{"compound": "B2 VRu", "system": "(110) slab, slab thickness = 6.3 Å", "method": "r2SCAN meta-GGA", "mean distance to the nearest neighbour [Å]": 2.528, "distance between the film's outermost nuclei [Å]": 4.360, "shortest distance between two atoms [Å]": 2.464}
{"compound": "ZnGeN2", "space_group": "R3m", "system": "(11-20) surface, 6.4 Å film", "method": "r2SCAN meta-GGA", "mean distance to the nearest neighbour [Å]": 1.838, "distance between the film's outermost nuclei [Å]": 5.297, "shortest distance between two atoms [Å]": 1.742}
{"compound": "SrRhNiSb2", "space_group": "P4/nmm", "system": "(100) surface, 4.5 Å film", "method": "r2SCAN meta-GGA", "mean distance to the nearest neighbour [Å]": 2.650, "distance between the film's outermost nuclei [Å]": 2.736, "shortest distance between two atoms [Å]": 2.533}
{"compound": "LiCl", "space_group": "F-43m", "system": "(110) surface, 3.8 Å film", "method": "HSE06 hybrid DFT", "mean distance to the nearest neighbour [Å]": 2.250, "distance between the film's outermost nuclei [Å]": 2.010, "shortest distance between two atoms [Å]": 2.250}